The point defect Fe(Zr) in monoclinic zirconia (charge -1, spin 5/2, about C1 symmetry, nucleus: Zr with 7 O at 2.03 to 2.31 Å, 3.83 Å from the atom with the most spin) was studied in r2SCAN on HSE06 geometries (remark: hardly checked against measurements for such a metal; the isotropic part lacks core polarization; in a test radical the isotropic part was over 25% off the all-electron value), where its ⁹¹Zr anisotropic hyperfine coupling constant b (A∥ = a + 2b) equals -0.46 MHz.